* AlY2Si2 (C2/m, no. 12), Zn substituting for Si (ZnSi), sublattice concentration 1/14: DFT (PBE) substitution energy 1.03 eV
* ZnCdS2 (R3m, no. 160), Ga substituting for Zn (GaZn) (site 2 of 2), sublattice concentration 1/8: DFT-LDA (remark: doubtful: it includes the strain energy of another functional's geometry) substitution energy 1.20 eV
* Al2Ga3As5 (R3m, no. 160), Se substituting for As (SeAs) (site 1 of 5), sublattice concentration 1/20: PET-MAD-S 1.6 (machine-learned potential) substitution energy -0.24 eV
* NiPtSi2 (Pmn2_1, no. 31), Co substituting for Ni (CoNi), sublattice concentration 1/8: DFT-LDA substitution energy -0.31 eV
* chalcopyrite copper indium selenide, Al substituting for In (AlIn), sublattice concentration 1/8: PET-MAD-S 1.6 (machine-learned potential) substitution energy -0.73 eV
* calcite-type gallium orthoborate (R-3c, no. 167), Cd substituting for B (CdB), sublattice concentration 1/8: r2SCAN meta-GGA substitution energy 8.60 eV
* Hg3ZnTe4 (P-43m), Bi substituting for Te, 1 in 16: PET-MAD-S 1.6 (machine-learned potential) substitution energy 1.28 eV
* TiZr2HfO8 (P2, no. 3), S substituting for O (SO) (site 2 of 4), sublattice concentration 1/32: DFT (PBE) (remark: doubtful: it includes the strain energy of another functional's geometry) substitution energy 4.25 eV
* MoSi4C5 (P3m1), Sb substituting for Si (site 4 of 4), 1 in 16: DFT (PBEsol) substitution energy 3.00 eV
* MoSSe (P-1, no. 2), In substituting for Mo (InMo) (site 1 of 2), sublattice concentration 1/8: SevenNet-0+D3(BJ) (machine-learned potential) substitution energy 3.42 eV
* cobalt sulfoantimonide (P2_13, no. 198), P substituting for S (PS), sublattice concentration 1/8: rSCAN (remark: doubtful: it includes the strain energy of another functional's geometry) substitution energy 1.00 eV
* AlGa2Li2Ge (P1, no. 1), Pb substituting for Ga (PbGa) (site 3 of 4), sublattice concentration 1/8: DFT (PBE) (remark: doubtful: it includes the strain energy of another functional's geometry) substitution energy 0.65 eV
* GaScGeSiO7 (P1, no. 1), Sn substituting for Ge (SnGe), sublattice concentration 1/4: r2SCAN meta-GGA substitution energy 0.53 eV
* Ga5In2P5As2 (Cm, no. 8), S substituting for As (SAs) (site 2 of 2), sublattice concentration 1/6: PBE+D3(BJ) (remark: doubtful: it includes the strain energy of another functional's geometry) substitution energy 0.03 eV
* GaAl3O6 (R3), Zn substituting for Ga, 1 in 4: DFT (PBE) (remark: doubtful: it includes the strain energy of another functional's geometry) substitution energy 2.87 eV
* NbHfCN (P-6m2, no. 187), O substituting for C (OC), sublattice concentration 1/8: r2SCAN meta-GGA (remark: doubtful: it includes the strain energy of another functional's geometry) substitution energy -2.94 eV
* delta-molybdenum mononitride (P6_3mc, no. 186), O substituting for N (ON) (site 2 of 2), sublattice concentration 1/16: r2SCAN meta-GGA substitution energy -1.33 eV
* Mn2SrAs2 (P-3m1, no. 164), P substituting for As (PAs), sublattice concentration 1/12: MACE-MPA-0 (machine-learned potential) (remark: not the ground state) substitution energy -0.39 eV
* Li9Al4 (P-1), Si substituting for Al (site 2 of 2), 1 in 8: PET-OMat-S (machine-learned potential) substitution energy -0.29 eV
* WTaN2 (Pmm2, no. 25), Bi substituting for Ta (BiTa) (site 2 of 2), sublattice concentration 1/6: r2SCAN+SOC (remark: doubtful: it includes the strain energy of another functional's geometry) substitution energy 6.71 eV
* Ba2Ge (Pnma, no. 62), Al substituting for Ge (AlGe), sublattice concentration 1/8: RPBE (remark: doubtful: it includes the strain energy of another functional's geometry) substitution energy 1.55 eV
* MgCaF4 (Cmmm, no. 65), Ag substituting for Mg (AgMg), sublattice concentration 1/4: PBE+D3(BJ) (remark: doubtful: it includes the strain energy of another functional's geometry) substitution energy 7.21 eV
* MoW2S4Se2, P substituting for Se (PSe) (next to 2 Mo and 1 W) in a sheet, sublattice concentration 1/6: DFT-LDA (remark: doubtful: it includes the strain energy of another functional's geometry) substitution energy 1.57 eV
* muriate of potash, Se substituting for Cl (SeCl), sublattice concentration 1/16: DFT (PBE) (remark: doubtful: it includes the strain energy of another functional's geometry) substitution energy 3.46 eV
* greenockite (cadmium(II) sulfide), Au substituting for Cd (AuCd), sublattice concentration 1/18: r2SCAN+rVV10 (remark: doubtful: it includes the strain energy of another functional's geometry) substitution energy 2.89 eV
* Ge3Si5 (Pm, no. 6), As substituting for Si (AsSi) (site 1 of 5), sublattice concentration 1/20: r2SCAN meta-GGA substitution energy 0.64 eV
* PtK2S2 (C2/m, no. 12), Cu substituting for Pt (CuPt), sublattice concentration 1/7: DFT-LDA substitution energy 1.01 eV
* BFN (P4/mmm, no. 123), Pb substituting for Ba (PbBa), sublattice concentration 1/6: DFT (PBEsol) (remark: not the ground state; doubtful) substitution energy 4.10 eV
* Al6Cu2NiCo (P3m1, no. 156), Li substituting for Cu (LiCu) (next to 8 Al and 3 Co), sublattice concentration 1/6: DFT (PBEsol) substitution energy 0.66 eV
* tetragonal SrHfO3 (I4/mcm), La substituting for Sr, 1 in 6: rSCAN (remark: doubtful: it includes the strain energy of another functional's geometry) substitution energy 1.14 eV
* HfSTe (P-6m2, no. 187), Se substituting for S (SeS), sublattice concentration 1/8: PBE+D3(BJ) substitution energy 0.41 eV
* IrTiO4 (Cmmm, no. 65), In substituting for Ir (InIr), sublattice concentration 1/4: DFT (PBEsol) substitution energy -1.66 eV